* polar orthorhombic (Pca21) ZrO2 with Ge on 6.25% of the cation sites and Sn on 6.25% of the cation sites, stress-free, one quasi-random Zr28Ge2Sn2O64 cell, single domain, axis 1 the long one and 3 along the polarization as counted from fluorite: LDA (remark: not checked against measurements) piezoelectric coefficient e33 -2.37 C m⁻², piezoelectric coefficient e31 -2.27 C m⁻², piezoelectric coefficient e32 -2.32 C m⁻², piezoelectric coefficient e15 -0.28 C m⁻², piezoelectric coefficient e24 0.98 C m⁻²
* metathesis reaction Ta(CH₃)₃Cl₂ + GeH₄ → TaH(CH₃)₂Cl₂ + GeH₃CH₃ in the gas phase: ωB97M-V//ωB97X-D3(BJ) (remark: not checked against measurements) activation enthalpy ΔH‡ at 298 K for the singlet pathway from isolated reactants 143.7 kJ/mol
* step MoI* → Mo* + I* on the Si-terminated Mo₃Si(110) surface with a Si precoverage of 11.8 nm⁻², slab area 1.35 × 10⁻¹⁴ cm² per cell: harmonic transition-state theory on optB88-vdW//rev-vdW-DF2 (remark: the same calculation in rev-vdW-DF2 missed its lab check on clean surfaces' barriers; the surface itself rearranges; the barrier may be too high, as the path starts above the reactants' lowest state) log10 of the forward rate constant in s⁻¹ at 200 °C 5.2, log10 of the forward rate constant in s⁻¹ at 300 °C 6.4, log10 of the forward rate constant in s⁻¹ at 400 °C 7.3, common logarithm of the rate constant of the back reaction in s⁻¹ per site, at 300 °C and unit coverages 10.3
* a single Na adatom on bare anatase TiO2(101): rev-vdW-DF2 (remark: the same calculation in r2SCAN+rVV10 missed its lab check on metal adatoms) Ead, free-atom reference (negative for exothermic adsorption) -2.518 eV
* ordinary-density a-SiO₂ constructed with a bond-switching algorithm, reaction Si-O + HBr → Si-Br + H-O of one molecule with one Si-O bond, one typical bond, r = 1.6 Å, θ(Si–O–Si) = 147°, nearest neighbors of attacked Si: 4 O, of leaving O: 2 Si: r2SCAN+rVV10 (remark: the glass is a bond-switching model; the highest of 3 saddles; the attacked bond doesn't fully break; a higher saddle may lie on the way) ZPE correction to the TS energy (relative to the gas-phase molecule and the empty glass) 0.13 eV
* InAlP₂ (space group P-4m2) with 12.5% of the In atoms replaced by Be (1.4×10²¹ cm⁻³), ordered alloy phase, periodic dopants in the neutral charge state, undoped r2SCAN lattice vectors, spin-orbit effects omitted: HSE06 on r2SCAN geometries (remark: this method missed its lab check) calculated carrier-induced bandgap shift at matched hole density (undoped host, uniform neutralising background) 0.011 eV, optical mass of the pristine host at the same hole density with compensating jellium 0.664 m0, unscreened plasma energy Ep of the host crystal with the same hole density compensated by jellium instead of dopant ions 1.68 eV
* AlN, Be_Al–Hf_Al complex, q = -1, S = 1/2, approximately C1 symmetry: PBEsol on HSE06 geometries spin population summed over all Al atoms 0.34 electrons, spin population summed over all Be atoms 0.00 electrons, spin population summed over all Hf atoms 0.32 electrons, spin population summed over all N atoms 0.34 electrons
* Ru(0001), with a full layer of H in fcc hollows, surface Ru atom (bonded to 3 H and 9 Ru, and to In of the adsorbate; 0.1 Å above the adsorbate-free surface's top heavy atom) beside intact adsorbed InCl3, coverage 0.99 per nm²: r2SCAN+rVV10 minimum bond distance r_min(Ru–H) 1.78 Å, longest Ru-H bond distance 1.79 Å, shortest Ru-Ru bond distance 2.67 Å, Ru-Ru bond length (max) 2.72 Å, Ru–In(ads) bond length 2.90 Å
* [Co(C₂H₃O₂)(OH)(H₂O)₄]+ in aqueous media, octahedral, singlet, ligand bound by 1 carboxyl O; ligand, in any protonation state: acetate: B3LYP-D4/C-PCM with no outer waters length of the O–H bond to the most positive H atom 0.974 Å, zero-point energy 441.6 kJ/mol, CN(Co) 6
* amorphous indium gallium oxide with an atomic In:Ga ratio of 1:1, Ga atom (neighbours O at 1.85, 1.86, 1.94 and 2.05 Å; H at 1.80 Å; nearest metal Ga at 2.91 Å; 1.6 Å from the defect) at an O vacancy holding one H (charge +1; as H on metal; the missing O was bonded to 1 In and 2 Ga; nearest metals Ga at 1.6 Å, In at 2.1 Å, Ga at 2.1 Å, In at 3.5 Å and Ga at 3.7 Å): r²SCAN (remark: not checked against measurements; a learned potential made the glass; without the cell's charged background, about 0.2 eV higher per unit of positive charge; with the core hole its sign may differ) Ga 1s binding energy shift without final-state effects, relative to the Ga average in the defect-free film 0.58 eV, defect-induced initial-state shift in the Ga 1s binding energy of the same atom 0.66 eV
* amorphous Ga2O3, O atom (bonded to 3 Ga; 3.30 Å from the defect) at an O vacancy (charge 0; the missing O was bonded to 3 Ga; nearest metals Ga at 1.4 Å, Ga at 1.7 Å, Ga at 2.5 Å, Ga at 3.3 Å and Ga at 3.4 Å): r²SCAN (remark: such values missed their lab check; a learned potential made the glass) C_Q (e²qQ/h) of ¹⁷O 6.85 MHz, EFG asymmetry parameter η 0.41
* T-phase (P42/nmc) Hf₀.₅Zr₀.₅O₂ (001) film with 4 layers of metal ions and vacuum on both sides, Miller indices w.r.t. a = 3.6, b = 3.6, c = 5.2 Å, alternating Hf/Zr planes, free in-plane lattice, areas normalized to the unrelaxed cut, clean: r2SCAN on r2SCAN+rVV10 geometries (remark: not checked against measurements; the film left that phase as it relaxed, and what it became depends on the search) surface excess energy per unit area relative to the parent crystal, averaged over both sides 0.837 J m-2
* bare (0001) surface of α-Al₂O₃, F atom (bonded to Si) of intact adsorbed SiF2, areal coverage of 0.73 per square nanometer: PBEsol ΔSCF on r2SCAN+rVV10 geometries (remark: its lab check passed, but had no case like this; partly dissociated, with a bond stretched by over 18%; at best metastable, as a reacted form is lower) EB(F 1s) (adsorbate-free surface E_vac = 0, calibrated to one experimental line) 690.83 eV
* monoclinic ZrO₂, Pd_Zr defect, charge +1, spin 1/2, about C1 symmetry, nucleus: O with 1 Pd at 2.00 Å and 2 Zr at 2.36 to 2.39 Å, with the most spin: HSE06 (remark: a lower, rearranged state exists) isotropic hyperfine interaction with the oxygen-17 nucleus -56.4 MHz, electron–nuclear dipolar coupling constant T for ¹⁷O (A∥ = A_iso + 2T) -127 MHz, ¹⁷O NQCC -12.6 MHz, EFG asymmetry parameter η 0.84, net spin within the atom's Voronoi cell 0.878 electrons, spin-up minus spin-down s occupation in the atom's PAW sphere 0.013 electrons
* CoSi2 (Fm-3m), interstitial Re: RPBE on r2SCAN geometries (remark: not checked against measurements) dissolution energy of Re, referenced to bulk Re 0.52 eV
* rhombohedral YOF (R3̄m), Cd_Y defect: r2SCAN with HSE06 band edges (remark: the carriers may be the host's own; a charge may not be stable; a further charge may be stable; this method missed its lab check) most positive stable charge 1 e